Computed values

SnCr2CsO8 (C2/m) | r2SCAN+U | magnetic moment on the chromium atom 0.42 μ_B
NpK3Cl7 (Cm) | r2SCAN+U | magnetic moment on the neptunium atom 2.89 μ_B